crystal	space group	system	experiment	method	calculated E_gap [eV]
CaPt2Au4	I4/mmm	+2.4% uniaxial strain along [110], other dimensions held	-	HSE	0.0
BSe	P-3m1	-	-	SCAN+rVV10	2.3
hcp argon	P63/mmc	-	Ar (solid): band gap 14.2 eV (ionization to conduction band bottom)	GW (G0W0@r2SCAN)	13.6
TaNi2	Cmmm	-	-	r²SCAN	0.0
NbPd3Pt5	Imm2	-	-	BLYP	0.0
Mn6Al2BC	R-3m	-	-	GGA-PBEsol	0.0
ordered Ga0.625Al0.375Te0.125Se0.875	P3m1	at 1.5 GPa	-	HSE06+D3	1.1
Ta3Pd2PtIn3	P-62m	-	-	HISS	0.0
PbHgSSe	P3m1	-	-	HSE	1.2
Mg2MnIBr5	Cm	spins alternating (110) planes	-	PBEsol0	5.3
C14N2H6SeO	P1	-	-	r2SCAN+D3(BJ)	1.9
NbNiSi3	Cmmm	+1.6% uniaxial strain along [001], other dimensions held	-	vdW-DF3-opt2	0.0